Calculated properties

Crystal & Symmetry & System & Method & Remark & Result \\
\hline
rhombohedral perovskite LAO & - & vacancy-vacancy pair (V_O–V_O), charge 0, atom: Al with 4 O at 1.90 to 1.91 Å, 1.9 Å from the defect & r²SCAN ΔSCF & such values missed their lab check, which had only other elements & Al 2p XPS chemical shift relative to the defect-free host -1.07 eV; initial-state term of ΔEB(Al 2p) (defective minus perfect crystal) -0.23 eV; final-state term of the Al 2p CLS (referenced to the defect-free bulk) -0.84 eV \\
α-quartz SiO2 & P3221 & Al on Si's site next to S on O's site, charge +3, atom: Al with 4 O at 1.65 to 1.89 Å, part of the defect & r²SCAN ΔSCF & such values missed their lab check, which had only other elements & Al 2p BE shift referenced to the aluminum-on-silicon defect with charge -1 6.47 eV; Al 2p initial-state CLS vs. Al_Si (q = -1) 6.62 eV; final-state component of the Al 2p CLS (vs. Al_Si with q = -1) -0.15 eV \\
Al₂O₃ film on the GaN(0001) substrate & - & Al atom (bonded to 4 O at 1.76 to 1.80 Å; 2.5 Å from the defect's centre; 1.6 Å into the amorphous Al2O3 from the interface at the N face (000-1) of GaN) at an N vacancy (charge +1; 0.9 Å into the GaN from the interface at the N face (000-1) of GaN) in a stack & r²SCAN ΔSCF on HSE06 geometries & atoms' shifts narrowly missed their lab check; one small model of the interface; the glass has partly ordered; the frozen core made Al's shifts 12% off in test molecules & Al 2p XPS peak shift toward higher binding energy from the average position inside the amorphous Al₂O₃ before the defect is introduced 0.89 eV \\
amorphous Al2O3 on amorphous In3GaZn2O8 & - & Al atom (bonded to 1 H at 1.67 Å and 3 O at 1.73 to 1.77 Å; bonded to the added H; 0.4 Å into the amorphous Al2O3 from the interface) at an O vacancy with added H (charge +1; 0.8 Å into the amorphous In3GaZn2O8 from the interface) in a stack & r²SCAN ΔSCF on HSE06 geometries & atoms' shifts narrowly missed their lab check; one small model of the interface; the frozen core made Al's shifts 12% off in test molecules & ΔBE (Al 2p, same atom, with defect minus without) 0.49 eV \\